{"formula": "intermetallic Mg2AuAg", "sg": "Fm-3m", "xc": "r2SCAN-L", "DOS near EF (about ±0.2 eV) [states/eV per atom]": 0.275, "Fermi velocity averaged over the Fermi surface [10⁵ m/s]": 12.54}
{"formula": "scandium hafnium boride (ScHf2B6)", "sg": "P6/mmm", "xc": "DFT (LDA)", "DOS near EF (about ±0.2 eV) [states/eV per atom]": 0.166}
{"formula": "intermetallic RuPtAl2", "sg": "Pmmm", "xc": "DFT (PBEsol)", "DOS near EF (about ±0.2 eV) [states/eV per atom]": 0.220, "Fermi velocity averaged over the Fermi surface [10⁵ m/s]": 7.475, "shear modulus (VRH average) [GPa]": 99.19, "VRH Young's modulus [GPa]": 257.8, "polarization-averaged intraband plasma energy [eV]": 5.135, "in-plane Drude plasma frequency [eV]": 5.370}
{"formula": "PtNO2F6", "sg": "Cmmm", "xc": "rev-vdW-DF2", "DOS near EF (about ±0.2 eV) [states/eV per atom]": 0.671, "spin polarisation near the Fermi level [%]": -78.87, "highest spin magnetic moment among all atomic sites [μ_B]": 0.503}
{"formula": "intermetallic Mo2PtNi", "sg": "Pmm2", "case": "lattice fixed to that of Mo2PtAg", "xc": "DFT (r2SCAN)", "DOS near EF (about ±0.2 eV) [states/eV per atom]": 0.843, "Fermi velocity averaged over the Fermi surface [10⁵ m/s]": 3.263, "polarization-averaged intraband plasma energy [eV]": 4.722, "direction-averaged resistivity scaling figure of merit (ρ0λ) [10⁻¹⁶ Ω m²]": 9.797}
{"formula": "intermetallic MgAg3", "sg": "P6_3/mmc", "case": "lattice fixed to that of PdAg3", "xc": "TASK", "DOS near EF (about ±0.2 eV) [states/eV per atom]": 0.222}
{"formula": "Ge3Si2C", "sg": "P3m1", "xc": "DFT (PBEsol)", "DOS near EF (about ±0.2 eV) [states/eV per atom]": 0.088, "shear modulus (VRH average) [GPa]": 57.46, "VRH Young's modulus [GPa]": 142.8, "C11 [GPa]": 163.2, "C12 [GPa]": 57.19, "C13 [GPa]": 43.84}
{"formula": "InCu3", "sg": "P-6m2", "xc": "DFT (PBEsol)", "remark": "doubtful", "DOS near EF (about ±0.2 eV) [states/eV per atom]": 0.263}